Simulation summary

SevenNet-0 (machine-learned potential) gives Mg4PtCu3 (P4/mmm) an isotropic shear modulus μ (Hill approximation) of 19.32 GPa, an E_VRH of 53.73 GPa, a second-order elastic constant C11 of 124.9 GPa, a second-order elastic constant C12 of 39.14 GPa, a second-order elastic constant C13 of 79.93 GPa and a second-order elastic constant C33 of 88.36 GPa.
PET-OMAD-S (machine-learned potential) predicts that Rb3KMg2Pb2 (Pm) has an isotropic shear modulus μ (Hill approximation) of 6.12 GPa, an E_VRH of 15.17 GPa, a Poisson's ratio (Voigt–Reuss–Hill average) of 0.238, a vL (polycrystal) of 2.182 km s⁻¹, an aggregate shear-wave velocity VS of 1.279 km s⁻¹ and a Debye temperature derived from elastic moduli of 121.4 K.
Stillinger-Weber (force field) predicts that Hg3Zn2Se5 (R3m) has an isotropic shear modulus μ (Hill approximation) of 21.92 GPa, an E_VRH of 58.37 GPa, a second-order elastic constant C11 of 96.21 GPa, a second-order elastic constant C12 of 45.37 GPa, a second-order elastic constant C13 of 38.26 GPa and a second-order elastic constant C33 of 85.33 GPa.
SevenNet-l3i5 (machine-learned potential) predicts that Mg3WPt12 (P4/mmm) has an isotropic shear modulus μ (Hill approximation) of 70.92 GPa, an E_VRH of 191.5 GPa, a second-order elastic constant C11 of 287.4 GPa, a second-order elastic constant C12 of 179.2 GPa, a second-order elastic constant C13 of 177.6 GPa and a second-order elastic constant C33 of 271.1 GPa.
PET-OMat-S (machine-learned potential) gives UCu2P2O10 (C2/m) an isotropic shear modulus μ (Hill approximation) of 34.90 GPa, an E_VRH of 92.83 GPa, a Poisson's ratio (Voigt–Reuss–Hill average) of 0.330, a vL (polycrystal) of 5.360 km s⁻¹, an aggregate shear-wave velocity VS of 2.700 km s⁻¹ and a Debye temperature derived from elastic moduli of 377.8 K.
PET-OMat-S (machine-learned potential) predicts that ScPtPdCu (Pmmm) has an isotropic shear modulus μ (Hill approximation) of 62.51 GPa, an E_VRH of 164.9 GPa, a Poisson's ratio (Voigt–Reuss–Hill average) of 0.319, a vL (polycrystal) of 4.608 km s⁻¹, an aggregate shear-wave velocity VS of 2.376 km s⁻¹ and a Debye temperature derived from elastic moduli of 318.6 K.
PET-OMat-S (machine-learned potential) predicts that Hf6Sn2As (P-62m) has an isotropic shear modulus μ (Hill approximation) of 50.34 GPa, an E_VRH of 132.0 GPa, a second-order elastic constant C11 of 184.4 GPa, a second-order elastic constant C12 of 78.89 GPa, a second-order elastic constant C13 of 95.92 GPa and a second-order elastic constant C33 of 140.1 GPa.
MACE-MPA-0 (machine-learned potential) predicts that IrAlO4 (I4_1md) has an isotropic shear modulus μ (Hill approximation) of 80.92 GPa, an E_VRH of 211.9 GPa, a second-order elastic constant C11 of 345.1 GPa, a second-order elastic constant C12 of 69.62 GPa, a second-order elastic constant C13 of 120.8 GPa and a second-order elastic constant C33 of 359.1 GPa.
SevenNet-l3i5 (machine-learned potential) gives UAs (Fm-3m) an isotropic shear modulus μ (Hill approximation) of 30.35 GPa, an E_VRH of 81.94 GPa, a second-order elastic constant C11 of 240.6 GPa, a second-order elastic constant C12 of 16.04 GPa, a second-order elastic constant C44 of 7.19 GPa and a Poisson's ratio (Voigt–Reuss–Hill average) of 0.350.
r2SCAN predicts that Ca6SnSiNF (F-43m) has an isotropic shear modulus μ (Hill approximation) of 45.02 GPa, an E_VRH of 105.1 GPa, a second-order elastic constant C11 of 111.1 GPa, a second-order elastic constant C12 of 23.54 GPa and a second-order elastic constant C44 of 45.85 GPa.
MACE-MPA-0 (machine-learned potential) predicts that In2Al5P5Sb2 (R3m) has an isotropic shear modulus μ (Hill approximation) of 30.94 GPa, an E_VRH of 81.33 GPa, a second-order elastic constant C11 of 119.9 GPa, a second-order elastic constant C12 of 50.52 GPa, a second-order elastic constant C13 of 46.91 GPa and a second-order elastic constant C33 of 129.3 GPa.
MACE-MPA-0 (machine-learned potential) predicts that HfTiSi4C6 (Cm) has an isotropic shear modulus μ (Hill approximation) of 62.69 GPa, an E_VRH of 166.4 GPa, a Poisson's ratio (Voigt–Reuss–Hill average) of 0.327, a vL (polycrystal) of 7.121 km s⁻¹, an aggregate shear-wave velocity VS of 3.611 km s⁻¹ and a Debye temperature derived from elastic moduli of 529.0 K.
PET-OMat-S (machine-learned potential) gives Au4Ag2Li3 (C2/m) an isotropic shear modulus μ (Hill approximation) of 22.97 GPa, an E_VRH of 62.36 GPa, a Poisson's ratio (Voigt–Reuss–Hill average) of 0.357, a vL (polycrystal) of 3.025 km s⁻¹, an aggregate shear-wave velocity VS of 1.425 km s⁻¹ and a Debye temperature derived from elastic moduli of 186.7 K.
MACE-MPA-0 (machine-learned potential) predicts that pyrochlore Ca2Ta2O7 has an isotropic shear modulus μ (Hill approximation) of 94.18 GPa, an E_VRH of 232.0 GPa, a second-order elastic constant C11 of 254.6 GPa, a second-order elastic constant C12 of 89.12 GPa, a second-order elastic constant C44 of 102.7 GPa and a Poisson's ratio (Voigt–Reuss–Hill average) of 0.232.
PBEsol gives Hf3Te2Se (R32) an isotropic shear modulus μ (Hill approximation) of 68.28 GPa, an E_VRH of 172.1 GPa, a second-order elastic constant C11 of 167.9 GPa, a second-order elastic constant C12 of 72.84 GPa, a second-order elastic constant C13 of 100.3 GPa and a second-order elastic constant C33 of 216.3 GPa.
Stillinger-Weber (force field) predicts that Zn3HgSSe3 (Pm) has an isotropic shear modulus μ (Hill approximation) of 28.41 GPa, an E_VRH of 75.18 GPa, a Poisson's ratio (Voigt–Reuss–Hill average) of 0.323, a vL (polycrystal) of 4.280 km s⁻¹, an aggregate shear-wave velocity VS of 2.187 km s⁻¹ and a Debye temperature derived from elastic moduli of 255.5 K.
PET-OMat-S (machine-learned potential) gives Cr4Zn2CAs (P-3m1) an isotropic shear modulus μ (Hill approximation) of 63.89 GPa, an E_VRH of 171.2 GPa, a second-order elastic constant C11 of 236.5 GPa, a second-order elastic constant C12 of 134.8 GPa, a second-order elastic constant C13 of 144.1 GPa and a second-order elastic constant C33 of 299.1 GPa.
PET-OMat-S (machine-learned potential) predicts that LiInGeSe4 (I-4) has an isotropic shear modulus μ (Hill approximation) of 13.29 GPa, an E_VRH of 32.88 GPa, a second-order elastic constant C11 of 32.58 GPa, a second-order elastic constant C12 of 11.22 GPa, a second-order elastic constant C13 of 17.11 GPa and a second-order elastic constant C33 of 31.87 GPa.
EAM (force field) predicts that Co4NiAg3 (R-3m) has an isotropic shear modulus μ (Hill approximation) of 48.96 GPa, an E_VRH of 132.6 GPa, a second-order elastic constant C11 of 232.8 GPa, a second-order elastic constant C12 of 117.9 GPa, a second-order elastic constant C13 of 103.9 GPa and a second-order elastic constant C33 of 249.2 GPa.
SevenNet-0 (machine-learned potential) predicts that RuPdPt6Ge4 (Pm) has an isotropic shear modulus μ (Hill approximation) of 11.20 GPa, an E_VRH of 32.85 GPa, a Poisson's ratio (Voigt–Reuss–Hill average) of 0.467, a vL (polycrystal) of 3.476 km s⁻¹, an aggregate shear-wave velocity VS of 0.871 km s⁻¹ and a Debye temperature derived from elastic moduli of 118.4 K.
MACE-MPA-0 (machine-learned potential) predicts that HfCrAu6 (P4/mmm) (remark: not the ground state) has an isotropic shear modulus μ (Hill approximation) of 24.49 GPa, an E_VRH of 69.14 GPa, a second-order elastic constant C11 of 151.9 GPa, a second-order elastic constant C12 of 113.1 GPa, a second-order elastic constant C13 of 122.3 GPa and a second-order elastic constant C33 of 149.5 GPa.
MACE-MPA-0 (machine-learned potential) gives W2CoPt2Ni (P4mm) (in the unit cell of Fe2CoPt2Ni) an isotropic shear modulus μ (Hill approximation) of 141.9 GPa, an E_VRH of 380.4 GPa, a second-order elastic constant C11 of 596.8 GPa, a second-order elastic constant C12 of 273.8 GPa, a second-order elastic constant C13 of 348.2 GPa and a second-order elastic constant C33 of 448.8 GPa.
SevenNet-l3i5 (machine-learned potential) predicts that Nb2Ti4Ta3 (P-3m1) has an isotropic shear modulus μ (Hill approximation) of 13.30 GPa, an E_VRH of 38.70 GPa, a second-order elastic constant C11 of 155.2 GPa, a second-order elastic constant C12 of 129.1 GPa, a second-order elastic constant C13 of 143.3 GPa and a second-order elastic constant C33 of 165.1 GPa.
MACE-MPA-0 (machine-learned potential) predicts that TiVPd4 (C2/m) has an isotropic shear modulus μ (Hill approximation) of 54.70 GPa, an E_VRH of 147.2 GPa, a Poisson's ratio (Voigt–Reuss–Hill average) of 0.346, a vL (polycrystal) of 4.899 km s⁻¹, an aggregate shear-wave velocity VS of 2.379 km s⁻¹ and a Debye temperature derived from elastic moduli of 322.6 K.